With PBEsol, we obtain for the (001) Al3Ru2 surface (space group I4/mmm) (14.2 Å slab) a mean NN distance of 2.518 Å, a film thickness (nucleus to nucleus) of 12.49 Å and a minimum nearest-neighbour distance of 2.467 Å.

With PBE, we obtain for the (10-10) hexagonal FeSe surface (space group P63/mmc) (9.9 Å slab) a mean NN distance of 2.440 Å, a film thickness (nucleus to nucleus) of 8.973 Å and a minimum nearest-neighbour distance of 2.274 Å.